| crystal | space group | case | theory | result |
|---|---|---|---|---|
| Bi2Sb2SeTe2S3 | - | sheet | PBE | E_vac − E_CBM 4.9 eV |
| cubic ordered AlAs0.75P0.25 | P-43m | - | PBE | hole conductivity effective mass (directional harmonic mean) 0.254 m_e; G_H 41.52 GPa; E_VRH 104.2 GPa; maximum zone-centre phonon frequency ω_max of the modelled cell 384.8 cm-1; alloy formation enthalpy from the F-43m parent compounds AlP and AlAs 5.929 meV per atom; ν (Hill average) 0.255 |